compound  symmetry  system  functional  remark  paramagnet's electronic thermal conductivity at 1300 K by DMFT [W/(m K)]
NaRuO2  C2/m  u: 1.0, j: 0.1, double counting: following, bands: r2scan, kelvin: 1300  r2SCAN+DMFT at 1300 K with U = 1 eV and J = 0.1 eV  with mostly assumed scattering  4.1